First-principles data

Hg3MgS4 (#38), [001], [010] shear strain component = +1.2% by HSE12 → computed band-gap energy 1.46 eV
Pt8AgAu (#10) by SCAN → computed band-gap energy 0.00 eV
WTiS2Se2 (P-6m2) by rev-vdW-DF2 → computed band-gap energy 0.00 eV
Sn3SSe2Te3 (#156), cell parameters taken from Pt3SSe2Te3 by hybrid DFT (HSE06) → computed band-gap energy 0.00 eV
FeSi-type cobalt monosilicide, biaxial ε∥ = +3%, (110) plane by DFT (r2SCAN) → computed band-gap energy 0.00 eV
La2Ag3Al (#69), [001], [010] shear strain component = +4.5% by MS-PBEl → computed band-gap energy 0.00 eV
La4Ni4Ge2AsP (#44) by DFT (LDA) → computed band-gap energy 0.00 eV
HfPdCu (#107), under biaxial strain of -1.5% in the (110) plane, other dimensions fixed by HISS → computed band-gap energy 0.00 eV
CoRu2Ag (#123) by DFT (LDA) → computed band-gap energy 0.00 eV
RhCo4Ga5 (#123), -1% axial strain in the [001] direction by hybrid DFT (HSE06) → computed band-gap energy 0.00 eV
SrPdBr6 (R-3), +2% uniaxial strain along [1-100] by hybrid DFT (HSE06) → computed band-gap energy 1.83 eV
LiInGe (F-43m), on the lattice of LiInSn by WC+SOC → computed band-gap energy 0.00 eV
Sc3Ru2Ga (#123), biaxial ε∥ = +2%, (001) plane by TM → computed band-gap energy 0.00 eV
Y2TeO6 (#121) by evGW@r²SCAN → computed band-gap energy 5.66 eV
GaAl4P4As (#82) by PBEsol+D3(BJ) → computed band-gap energy 1.40 eV
Fe3Rh (#225) by PBEsol+DMFT → computed band-gap energy 0.00 eV
InAlWO6 (#163) by PBE0 → computed band-gap energy 4.78 eV
LaAu3Al2 (#191) by DFT (PBEsol) → computed band-gap energy 0.00 eV
Cr4Ga (#87) by HSEsol+SOC → computed band-gap energy 0.00 eV
Ir2Ge3 (#15) by LAK → computed band-gap energy 0.00 eV
Ti3Ni2Zn (#123), [001], [110] shear strain component = +2.25% by DFT (PBEsol) → computed band-gap energy 0.00 eV
carbon dioxide (#136) by evGW0@r²SCAN → computed band-gap energy 11.05 eV
VSi (P213) by BEEF-vdW → computed band-gap energy 0.00 eV
Ti8CoPd3 (#123), biaxial ε∥ = +3%, (110) plane by DFT (PBEsol) → computed band-gap energy 0.00 eV
tin(II) bromide (#62), -1.5% axial strain in the [001] direction by DFT (LDA) → computed band-gap energy 2.27 eV [experimental value: unstrained SnBr2 (Pnma): band gap 3.4 eV]
MgCdHg2Se4 (#25) by B3LYP → computed band-gap energy 1.31 eV
Ca2RuZnO6 (I4/m) by hybrid DFT (HSE06) (remark: doubtful) → computed band-gap energy 0.86 eV
W2Mo2Se3Te5 (#156), biaxial ε∥ = -4.5%, (0001) plane by HSE06@PBE → computed band-gap energy 0.87 eV
LiH2I (#11), biaxial ε∥ = +0.75%, (001) plane by HSE06+D3(BJ) → computed band-gap energy 5.77 eV
rhombohedral CoLa2MnO6 by AM05 → computed band-gap energy 0.00 eV
spinel magnesium indium selenide by HSE06+D3 → computed band-gap energy 1.92 eV
AlCrRh4Ga2 (#123) by HISS → computed band-gap energy 0.00 eV